{"formula": "the reaction Mo(CH2CHCH2)Cp(CO)2* → MoCp(CO)2* + CH2CHCH2* on Mo(321) precovered with 10.8 NH per nm²", "case": "1.67 nm² cell", "xc": "harmonic transition-state theory on RPBE//rev-vdW-DF2", "remark": "only an estimate, as no saddle converged; may be too fast, as any rise to the separated fragments isn't counted", "log₁₀ of the reaction probability per gas-surface collision at 300 °C, without blocking by the layer": -27.3}
{"formula": "the reaction Ru(dmbd)(CO)3* → Ru(CH3C(CH)C(CH2)CH3)(CO)3* + H* on Ru(10-15) precovered with 5.9 CO per nm²", "case": "1.69 nm² cell, dmbd: 2,3-dimethylbutadiene", "xc": "harmonic transition-state theory on RPBE//rev-vdW-DF2", "remark": "any barrier to entering the layer is left out; may be too fast, as any rise to the separated fragments isn't counted", "log₁₀ of the reaction probability per gas-surface collision at 300 °C, without blocking by the layer": -9.6}
{"formula": "CF3CHO* → CF3CO* + H* on Ir(111) precovered with 3.9 N/nm²", "case": "slab cell with a surface area of 1.03 nm²", "xc": "harmonic transition-state theory on optB88-vdW//rev-vdW-DF2", "remark": "the same calculation in rev-vdW-DF2 missed its lab check on clean surfaces' barriers; any barrier to entering the layer is left out", "log₁₀ of the reaction probability per gas-surface collision at 300 °C, without blocking by the layer": -0.4}
{"formula": "the reaction RhCl(PF3)2* → RhCl(PF3)* + PF3* on Rh(111) precovered with 23.5 B per nm²", "case": "1.57 nm² cell", "xc": "harmonic transition-state theory on r2SCAN+rVV10//rev-vdW-DF2", "remark": "the same calculation in rev-vdW-DF2 missed its lab check on clean surfaces' barriers; the layer has a lower arrangement that the search missed; the barrier may be far too high, as the path may not begin at the reactant's lowest pose; the surface itself rearranges; the search may have missed a lower arrangement of the layer; the slab's lower magnetic state isn't used; may be too fast, as any rise to the separated fragments isn't counted", "log10 of the fraction of gas-phase collisions with the surface that lead to reaction at 300 °C": 0.0}